{"compound": "TiZnRhGa", "space_group": "#119", "method": "PBEsol", "volume [Å3/atom]": 14.0}
{"compound": "Tc2As3P5", "space_group": "#1", "method": "PBEsol", "Hill-averaged shear modulus GH [GPa]": 93.46, "Young's modulus E in the Hill approximation [GPa]": 229.7, "Poisson's ratio νH in the Hill approximation": 0.229, "polycrystalline longitudinal sound velocity [km/s]": 6.850, "vt (polycrystal) [km/s]": 4.061, "elastic-constant Debye temperature TD [K]": 522.2}
{"compound": "ZnHgS2", "space_group": "#31", "system": "(001) biaxial strain, ε = +1.5%", "method": "HSE06", "computed band-gap energy [eV]": 1.51}
{"compound": "AgZr3", "space_group": "#139", "method": "PBEsol", "lowest optical-branch frequency at the BZ center (negative for an imaginary mode) [cm-1]": 79.02}
{"compound": "HfWSi2C4", "space_group": "P3m1", "method": "r²SCAN", "lowest optical-branch frequency at the BZ center (negative for an imaginary mode) [cm-1]": 59.49}
{"compound": "TaTiWSi6", "space_group": "#42", "method": "PBEsol", "E_f [eV/atom]": -0.50}
{"compound": "GaAl2PSb2", "space_group": "#44", "method": "PBEsol", "harmonic mean of the directional hole effective masses [m_e]": 0.157, "Hill-averaged shear modulus GH [GPa]": 34.09, "Young's modulus E in the Hill approximation [GPa]": 86.19, "Poisson's ratio νH in the Hill approximation": 0.264, "calculated Vickers hardness (empirical relation) [GPa]": 5.147}
{"compound": "BaPdLiGa", "space_group": "#160", "method": "HSE06", "elastic-constant Debye temperature TD [K]": 177.2}
{"compound": "Nb4Ta3Mo2", "space_group": "#164", "method": "HSE06", "near-Fermi-level density of states (DOS, window half-width ≈ 0.2 eV) [states/eV per atom]": 0.859}
{"compound": "Ga2AlB3N2P4", "space_group": "Cm", "system": "-0.75% biaxial strain in the (001) plane", "method": "HSE06", "cell parameter a [Å]": 17.27, "length of lattice vector b [Å]": 3.271, "c-axis length [Å]": 5.813, "ρ [g/cm³]": 3.745, "mean nearest-neighbour distance [Å]": 1.862, "d_min(Al–first shell) [Å]": 2.201}
{"compound": "Sr2In2O2Te3", "space_group": "C2/m", "method": "PBEsol", "E_f [eV/atom]": -1.40}
{"compound": "Al4NAs2Sb", "space_group": "I-42m", "system": "at 0.5 GPa", "method": "PBEsol", "remark": "doubtful", "⟨ε∞⟩": 11.37, "orientationally averaged refractive index in the long-wavelength limit": 3.372}